Calculated properties

Task: estimate the TASK result for a (100)-oriented surface of YSc<sub>2</sub>N<sub>3</sub> [Cmcm] (film 17.1 angstroms in thickness).
Answer: ionisation energy 3.09 eV

Q: What does PBEsol+DMFT give for Au substituting for Sn in SnZnCrSe4 [Imma] (1 in 4)?
A: The highest long-lived on-site d-electron moment in the paramagnetic (PM) phase is 3.405 μB and the largest instantaneous d-shell magnetic moment is 3.605 μB.